With r²SCAN on HSE06 geometries, we obtain for F on C's site next to vanadium (V, which isn't a vacancy) on Si's site in 4H-SiC (P63mc) (4H polytype, charge +2, spin 1, on the hexagonal site of C and the quasi-cubic site of Si, about C1 symmetry, nucleus: F with 1 Si at 1.86 Å and 1 V at 2.06 Å, part of the defect, 2.06 Å from the atom with the most spin) (remark: in a test radical the isotropic part was over 25% off the all-electron value) an isotropic ¹⁹F hyperfine coupling constant of 31.0 MHz and an anisotropic ¹⁹F hyperfine constant b (A∥ = a + 2b) of -7.77 MHz. Calculations on a W atom (in Cl3W; bonded to 3 Cl, and to 4 Rh of the surface) of the adsorbed product of the step WCl4* → WCl3* + Cl* (earlier: WCl5 dissociates at its bond to Cl) on Rh(111) (clean surface) (surface coverage 1.01 nm⁻²) with PBEsol ΔSCF on r²SCAN+rVV10 geometries (remark: not checked against measurements; the product may have lower forms; less sure for a transition metal in a compound) yield an E$_B$(W 4f7/2) + Φ(adsorbate-free surface) − E$_B$(W 4f7/2 of W bonded to 6 F in gas-phase WF$_6$) of -7.59 eV. With r²SCAN on r²SCAN+rVV10 geometries, we obtain for the reaction La-O + CH3OH → La-OCH3 + H-O of one molecule with one La-O bond in non-crystalline La$_2$O$_3$ (lowest-lying among such bonds considered) (remark: the same calculation in r2SCAN+rVV10 missed its lab check on reaction energies; a learned potential made the glass; the search is unsure in glasses with a metal; may be too high, as the bonds picked for it gave no value; the attacked bond doesn't fully break) an overall reaction energy from the free gas molecule and guest-free glass to the product (negative if downhill) of -0.53 eV. Calculations on substitutional In on the Ga site next to substitutional Be on the Ga site in GaN (charge 0, spin 1/2, about C1 symmetry, nucleus: N with 4 Ga at 1.95 to 1.96 Å, 2.98 Å from the atom with the most spin) with DD-PBE0 on HSE06 geometries yield an a$_{iso}$(¹⁴N) of 3.70 MHz, a dipolar hyperfine coupling T of ¹⁴N (A∥ = A$_{iso}$ + 2T) of 2.68 MHz, a C$_Q$(¹⁴N) of 0.25 MHz and a site spin magnetisation (Voronoi-cell integration) of 0.047 electrons. Calculations on the O vacancy next to substitutional W on the Hf site in ZrHfO$_4$ (Pc) (polar orthorhombic phase, Hf and Zr in alternate (001) planes, charge +1, spin 1/2, on the O site with 2 Hf and 2 Zr at a mean 2.19 Å, about C1 symmetry, nucleus: W with 6 O at 1.94 to 2.16 Å, part of the defect and with the most spin) with DD-PBE0 on HSE06 geometries (remark: transition-metal guests' couplings missed their lab check; much of the isotropic part may be the PAW potential's error; the PAW potential made test molecules' isotropic parts too large; the orbital term is left out, and may be large; the isotropic part lacks core polarization) yield a ¹⁸³W isotropic hyperfine coupling constant of -171 MHz. Calculations on a gain peak (mostly the Si-O stretch of O bonded to Si and Zn) in the infrared difference spectrum (after less before, reacting groups only, field normal to the surface, 20 cm-1 line width) of the step Zn-O-H* + Hf(NMe2)4 → Zn-O-Hf(NMe2)3* + HNMe2 (earlier: ZnMe2 binds at O-H and loses Me as CH4, then H2O replaces the grafted group's Me with OH, releasing CH4) on hydroxylated (101) face of α-cristobalite SiO$_2$ with 4.9 OH nm⁻² present as single silanols (1.6 nm² surface cell) with r²SCAN+rVV10 (remark: such values missed their lab check in r2SCAN+rVV10; the product may have lower forms) yield a harmonic frequency of 1093 1/cm. Calculations on the recoil ejection of HfCl from the surface of ($\bar{1}$11) facet of monoclinic HfO$_2$ with an added HCl loading of 0.8 per nm² on the formerly bare surface (outward-normal kick to the whole HfCl group incl. shared ligands, 6 Hf-O and 2 Cl-Hf bonds to the surface, Hf 1.82 Å below the highest atom, 1.31 nm² cell, 0 K) with r²SCAN molecular dynamics (remark: not checked against measurements; it passes close to another atom; a weaker kick sends it skimming sideways, and might free it in the end; the threshold for a recoil of one of its atoms alone could be quite different) yield a threshold recoil energy at which the Hf leaves as HfClO$_2$ of 22.5 eV. With r²SCAN, we obtain for a Ga atom (with a share of the trapped electrons; neighbours O at 1.93, 1.98, 2.03 and 2.31 Å; nearest metal In at 2.86 Å; 1.43 Å from the defect) at an O vacancy (charge 0; the missing O was bonded to 1 In and 2 Ga; nearest metals Ga at 1.4 Å, In at 1.7 Å, Ga at 2.6 Å, Ga at 3.5 Å and Ga at 3.5 Å) in amorphous In-Ga-O with In:Ga = 1:5 (remark: a learned potential made the glass; includes a lasting rearrangement of the glass) a change in atomic-sphere s occupancy Δn$_s$ (same atom, with the defect minus without) of 0.12.